Calculated properties

compound & symmetry & case & method & remark & result \\
\hline
W$_{2}$Mo$_{2}$Se$_{7}$Te & Pm & +2% biaxial strain parallel to (001), zero out-of-plane strain & PBE0@PBE & - & calculated minimum direct energy gap 2.124 eV \\
Ge$_{7}$Si & P3m1 & (0001)-plane biaxial strain: +3% & Tersoff (force field) & - & strain energy 22.18 meV per atom; avg. in-plane stress (+ = tension) 5.048 GPa \\
HfTiO$_{4}$ (hafnium titanate) & P$\bar{4}$m2 & under 12 GPa pressure & GLLB-SC & doubtful & effective mass of electrons 1.47 m_e \\
Ir$_{3}$NiSi$_{8}$ & Pmmm & - & r²SCAN & - & N(E) within ~0.4 eV of E$_{F}$ 0.264 states/eV per atom \\
In3Ag5O4 & P2 & - & r²SCAN & - & ΔH$_{f}$ -0.4 eV/atom \\
InB$_{7}$N$_{8}$ & Amm2 & - & PBE+D3(BJ) & - & ΔH$_{f}$ -0.8 eV/atom \\
In2AlGaN4 & Cm & - & PBEsol & - & atomic volume 13 Å³ per atom \\
RuCoIr2Si8 & P2/m & +3% uniaxial strain along [010], other dimensions held & PBE & - & N(E) within ~0.4 eV of E$_{F}$ 0.464 states/eV per atom; strain energy 7.558 meV per atom; uniaxial tensile stress (negative in compression) 5.341 GPa \\